First-principles data

Q: What does HSE06 on r²SCAN geometries give for an O atom (bonded to 3 Ga at 1.88 to 1.96 Å) in amorphous In-Ga-Zn oxide (In:Ga:Zn = 3:2:1) (defect-free, quenched sample 6) (remark: such values missed their lab check; a learned potential made the glass)?
A: The NQCC C_Q for ¹⁷O is 6.22 MHz.

Q: What does HSE06 on r²SCAN geometries give for an O atom (bonded to 2 In, 1 Ga and 1 Zn; to 1 In, 1 Ga and 1 Zn without the defect; 2.91 Å from the defect) at an O vacancy (charge 0; the missing O was bonded to 2 In and 2 Zn; nearest metals In at 1.6 Å, In at 1.8 Å, Zn at 2.3 Å, Zn at 2.5 Å and Zn at 3.2 Å) in amorphous In-Ga-Zn oxide (In:Ga:Zn = 3:1:1) (remark: such values missed their lab check; a learned potential made the glass; includes a lasting rearrangement of the glass)?
A: The NQCC C_Q for ¹⁷O is 4.30 MHz.

Task: estimate the HSE06 on r²SCAN geometries result for an O atom (bonded to 1 In and 2 Ga; 2.78 Å from the defect) at an O vacancy holding two H (charge +2; as one H on metal and a hydroxyl; the missing O was bonded to 2 In and 2 Ga; nearest metals Ga at 1.9 Å, In at 2.2 Å, In at 2.3 Å, Ga at 3.3 Å and Ga at 3.5 Å) in amorphous indium-gallium oxide (2:1 In:Ga) (remark: such values missed their lab check; a learned potential made the glass).
Answer: NQCC C_Q for ¹⁷O 5.39 MHz

Task: estimate the r²SCAN result for an O atom (bonded to 2 In and 2 Zn; 3.31 Å from the defect) at interstitial H (charge -1; as a hydroxyl; nearest metals Zn at 2.4 Å, Zn at 2.5 Å, Zn at 2.7 Å, Zn at 2.8 Å and In at 2.8 Å) in amorphous indium-zinc oxide (1:5 In:Zn) (remark: such values missed their lab check; a learned potential made the glass; it may ionize in a larger cell; metals trap two of the electrons, and in HSE06 such forms are almost never as stable as charge +1; includes a lasting rearrangement of the glass).
Answer: NQCC C_Q for ¹⁷O 1.75 MHz and quadrupolar asymmetry parameter ηQ 0.84